[GGA-PBEsol] IrRhPd2 (C2/m): average volume per atom = 14.1 A^3/atom
[LDA] NaMnAs (P4/nmm), -2.4% biaxial strain in the (110) plane: calculated Eg^dir = 0.408 eV
[GGA-PBEsol] Ga2AlAs3 (Cc): effective mass of electrons = 0.06 m_0
[MACE-MPA-0 (machine-learned potential)] RuCoNi2Si8 (R-3m): shear modulus (VRH average) = 39.11 GPa, Young's modulus E in the Hill approximation = 108.9 GPa, C11 = 214.4 GPa, C12 = 135.9 GPa, C13 = 140.2 GPa, C33 = 260.0 GPa
[GGA-PBEsol] Cs2HfS3 (P2_1/m): shortest Hf nearest-neighbour distance = 2.387 Å, longest center-to-vertex distance in the Hf coordination polyhedron = 2.708 Å
[MS2] cubic Mn3Ga (Fm-3m), magnetic moments reversed on every other (110) plane: magnetic moment per atom = 0.00 μB/atom; vs measured: Mn3Ga (cubic D0_3, Fm-3m): saturation moment per atom = 0.133 μB (film, 300 K, on V-buffered MgO, possible atomic disorder)
[PET-MAD-S 1.6 (machine-learned potential)] Nb6AsP5 (Cm): lowest q = 0 optical phonon frequency ν_opt (minus sign if imaginary) = 121.1 1/cm
[r²SCAN] CuAgAl (Pmmm): calculated band gap = 0.00 eV